| compound | system | method | remark | result |
|---|---|---|---|---|
| cyclo[C(CH2CH3)(SiCl2)CHCHCHCH] adsorbed on Ru/Si-terminated CsCl-type RuSi(110) | - | optB88-vdW//rev-vdW-DF2 | the same calculation in rev-vdW-DF2 missed its lab check | energy of formation from CH<sub>4</sub>(g), SiH<sub>4</sub>(g), HCl(g) and H<sub>2</sub>(g) 3.39 eV |
| amorphous InGaZnO4 with 6.9 OH per nm² | C atom (in C3H9Si; bonded to 3 H and Si; one of 3 alike) of the adsorbed product of the step O-H* + SiMe3(NMe2) → O-SiMe3* + HNMe2, coverage 0.86 per nm² | HSE06 ΔSCF on r2SCAN+rVV10 geometries | not checked against measurements; one small patch, and a learned potential made the glass; the surface is metastable, as it has a lower form; the product may have lower forms | C 1s BE shift referenced to C attached to 3 H and one Si in TMSDMA vapor -0.86 eV |